At the r2SCAN meta-GGA level, CuPtGaO4 (Imma) shows a single-axis rms displacement u_rms (Cu, 0 K) of 0.050 Å, a single-axis rms displacement u_rms (Pt, 0 K) of 0.025 Å, a single-axis rms displacement u_rms (Ga, 0 K) of 0.036 Å and a single-axis rms displacement u_rms (O, 0 K) of 0.050 Å.